compound & space group & method & result \\
\hline
SnAu₂Mg₂ & P4/mbm, No. 127 & r²SCAN & ⟨q_Bader⟩(Mg) 1.62 e; ⟨q_Bader⟩(Au) -1.58 e; ⟨q_Bader⟩(Sn) -0.08 e \\
SrLa2InN & P4/mmm & r2SCAN+rVV10 & ⟨q_Bader⟩(Sr) 1.28 e; ⟨q_Bader⟩(La) 1.34 e; ⟨q_Bader⟩(In) -2.09 e; ⟨q_Bader⟩(N) -1.87 e \\
CuAsSe & P3̄m1, No. 164 & r²SCAN & ⟨q_Bader⟩(Cu) 0.38 e; ⟨q_Bader⟩(As) -0.02 e; ⟨q_Bader⟩(Se) -0.37 e \\
Sr2TbRuO6 & P21/c & r²SCAN & ⟨q_Bader⟩(Sr) 1.62 e; ⟨q_Bader⟩(Tb) 2.14 e; ⟨q_Bader⟩(Ru) 2.15 e; ⟨q_Bader⟩(O) -1.26 e \\
meridianiite-type MgCrO₄·11H₂O & - & r2SCAN+rVV10 & ⟨q_Bader⟩(Mg) 1.78 e; ⟨q_Bader⟩(Cr) 2.19 e; ⟨q_Bader⟩(O) -1.20 e; ⟨q_Bader⟩(H) 0.64 e \\
SnPd₉Hf₂ & P4/mmm, No. 123 & r²SCAN & ⟨q_Bader⟩(Hf) 1.85 e; ⟨q_Bader⟩(Pd) -0.50 e; ⟨q_Bader⟩(Sn) 0.82 e \\
YK₃Sb₂O₆ & P3̄m1, No. 164 & r²SCAN & ⟨q_Bader⟩(K) 0.84 e; ⟨q_Bader⟩(Y) 2.28 e; ⟨q_Bader⟩(Sb) 1.73 e; ⟨q_Bader⟩(O) -1.37 e \\
FeCs₄SbCl₁₂ & P4/mmm, No. 123 & r2SCAN+U+rVV10 & ⟨q_Bader⟩(Cs) 0.87 e; ⟨q_Bader⟩(Fe) 1.69 e; ⟨q_Bader⟩(Sb) 2.33 e; ⟨q_Bader⟩(Cl) -0.63 e \\